DFT results

HSE06//r2SCAN+rVV10 predicts that the reaction Cl(g) → Cl(surface) on initially bare InP(110), after adsorbing 2.7 Cl per nm² (1.47 nm² cell) (remark: r2SCAN+rVV10 missed its lab check on metals; a rebuilt layer, which a real surface needn't reach) has an average reaction energy from zero to this coverage of -2.94 eV. rev-vdW-DF2 gives SiH3I* → SiH2I* + H* on the Si-terminated tetragonal WSi2(112) surface (remark: this method missed its lab check; DFT didn't follow the whole path) an intrinsic activation energy of the surface step, from the adsorbed reactant of 0.27 eV and a transition-state energy referenced to the vapour-phase reactant of -0.22 eV. r2SCAN+rVV10 gives gaseous GaF(C2H5)2 an E_dim per dimer (negative = bound) of -1.83 eV. transition-state theory on ωB97M-V//r2SCAN+rVV10 gives the reaction O-H* + HfCp(NMe2)3 → O-Hf(C5H5)(NMe2)2* + HNMe2 (HfCp(NMe2)3 = (cyclopentadienyl)tris(dimethylamido)hafnium) at a full inhibitor layer of (dimethylamino)trimethylsilane (bound by SiMe3(NMe2) + H* → SiC3H9* + C2H7N; 2.5 per nm²) on amorphous HfO2 with 6.7×10¹⁴ OH/cm² (at a gas pressure of 10 Pa, in a 1.19 nm² simulation cell) (remark: not checked against measurements; a surface atom is drawn up, over an unknown barrier; an unconfirmed saddle; one patch of a glass that a learned potential made; with estimated vibrations) an Arrhenius E_a of the reaction from the adsorbed state at 250 °C of 2.01 eV, a log10[k(250 °C)/s⁻¹] for the adsorbed precursor state reacting of -11.3, a log10(k_rev/s⁻¹) at 250 °C of 5.3 and a log10 of the reaction probability at 250 °C of -21.7. HSE06 (relaxed in HSE06) gives O interstitial in low-density amorphous InGaZnO4 (5.53 g/cm³) (mean of the values at the individual sites) (remark: a learned potential made the glass; not checked against measurements, and a related check on crystals missed) a (0/-1) CTL below the CBM of 0.84 eV, a (-1/-2) CTL below the CBM of 1.37 eV, a (0/-2) CTL above the VBM of 1.46 eV, a (0/-1) CTL above the VBM of 1.76 eV and a (-1/-2) CTL above the VBM of 1.23 eV. DFT (r2SCAN) gives an In atom (bonded to 4 O and 2 H; to 5 O without the defect; 1.86 Å from the defect) at an O vacancy holding two H (charge 0; as two H on metals; the missing O was bonded to 3 In; nearest metals In at 2.0 Å, In at 2.2 Å, In at 2.3 Å, Ga at 3.0 Å and Zn at 3.1 Å) in amorphous indium gallium zinc oxide with an atomic ratio of In:Ga:Zn = 4:2:3 (remark: such values missed their lab check, which had only other elements; a learned potential made the glass; the sign means little, as η is near 1) a ¹¹⁵In quadrupolar coupling constant C_Q of 127 MHz and a η_Q of 0.97. DFT (r2SCAN) predicts that a Ga atom (with a share of the trapped electrons; neighbours O at 1.83, 1.90 and 1.91 Å; nearest metal Ga at 2.46 Å; 1.74 Å from the defect) at an O vacancy holding one H (charge -1; as H on metal; the missing O was bonded to 2 Ga and 1 Zn; nearest metals Ga at 1.6 Å, Ga at 1.7 Å, Zn at 2.1 Å, Zn at 2.6 Å and Zn at 3.5 Å) in amorphous GaZnO_x (Ga/Zn = 1/2) (remark: such values missed their lab check; a learned potential made the glass; metals trap two of the electrons, and in HSE06 such forms are almost never as stable as charge +1) has a ⁷¹Ga quadrupole coupling C_Q (eQV_zz/h) of -19.5 MHz and a η_Q of 0.31. DFT-PBEsol predicts that a single Al atom adsorbed at a close-packed step of Mo(110) (remark: the same calculation in r2SCAN+rVV10 missed its lab check on barriers) has an energy barrier for adatom hops across the upper terrace of 0.481 eV, an E_d for hopping along the lower side of the step edge of 0.470 eV, a hopping barrier for interlayer transport down the step, measured from the upper-edge site of 0.976 eV, an excess energy of the hop-down transition state over the terrace-hop transition state of 0.663 eV, a step-down diffusion barrier via atomic exchange, relative to the upper-edge site of 1.057 eV and a ΔE_ES for the exchange mechanism, E_TS(descent) − E_TS(terrace) of 0.744 eV. harmonic transition-state theory on r2SCAN+rVV10//rev-vdW-DF2 predicts that the dissociation of adsorbed SiHF3 into adsorbed SiHF2 and F on Ir(111) (remark: the same calculation in rev-vdW-DF2 missed its lab check on barriers; it probably has a faster way to split) has a log10 of the forward rate constant in s⁻¹ at 200 °C of 2.1, a log10 of the forward rate constant in s⁻¹ at 300 °C of 3.8, a log10 of the forward rate constant in s⁻¹ at 400 °C of 4.9, a log10 of the reverse rate coefficient in s⁻¹ per surface site at 300 °C, for unit coverages of the reacting species of 8.9 and a log10 of the reactive sticking probability at 300 °C of -8.7. optB88-vdW//rev-vdW-DF2 gives the reaction CH3C(CH3)CHC(CH3)CH3* → Hdmpd* + H* on Ru(10-11) (Hdmpd: 2,4-dimethyl-1,3-pentadiene) (remark: the same calculation in rev-vdW-DF2 missed its lab check) an intrinsic activation energy of the surface step, from the adsorbed reactant of 0.13 eV. ωB97M-V/C-PCM//B3LYP-D4 predicts that the aqueous reaction H2O + Si(OH)(SiH3)2(OSiH3) → Si(OH)2(SiH3)(OSiH3) + SiH4 (undissociated molecules at 1 mol/L in pure water, no explicit solvent) (remark: checked against only a few measurements) has a Gibbs free energy of reaction at 25 °C of -133.1 kJ/mol. HSE06 on r2SCAN geometries gives an In atom (bonded to 5 O at 2.06 to 2.19 Å) (the higher in coupling of 2 such) in amorphous indium gallium zinc oxide with an atomic ratio of In:Ga:Zn = 4:1:1 (quenched sample no. 1, free of defects) (remark: such values missed their lab check, which had only other elements; a learned potential made the glass) a ¹¹⁵In quadrupolar coupling constant C_Q of 241 MHz. rev-vdW-DF2 predicts that Mo substituting for one Cu atom at a depth of 1.8 Å in Cu(100) has a vertical position of Mo above the clean surface's outermost atoms of -1.65 angstrom, a displacement Δr of Mo from its nominal lattice site of 0.10 angstrom, a Mo–Cu nearest-neighbour distance of 2.55 angstrom, a Bader charge on Mo of 0.50 e and a largest atomic displacement in the host lattice of 0.13 angstrom. DFT (r2SCAN) gives substitutional Si on Mo sites at the MoSi2(110)/TaN(0001) interface (tetragonal MoSi2, Ta-terminated WC-type TaN) (substituting on the most open Mo site, one antisite atom per 0.71 nm², matched at 4:9 surface cells, rotated by 0.1°, TaN strained by 2.8% and 2.5%) (remark: not checked against measurements; an idealized interface, with no sites tried inside the TaN) a segregation energy relative to a substitutional site in bulk MoSi2 (negative = favorable segregation) of -4.16 eV. r2SCAN-D4//ωB97X-D3(BJ) gives the gas-phase dissociative electron attachment e⁻ + Ru(EtCp)Et(CO) → Ru(EtCp)(CO)⁻ + C2H5 (remark: not checked against measurements) a thermodynamic threshold (T = 0 K) of 1.53 eV. PBEsol on r2SCAN+rVV10 geometries gives a rutile TiO2 supercell (8 formula units) containing 1 oxygen vacancy and 2 Al substituting for Ti (lowest-energy config. found, fully strained (101) epi film on RuO2, SG P1, ideal rutile a, b, c axes) (remark: not checked against measurements) an average BEC of O along a of -2.59 e, a mean Born charge of oxygen in the b direction of -2.52 e and an average dynamical effective charge of oxygen in the c direction of -3.02 e.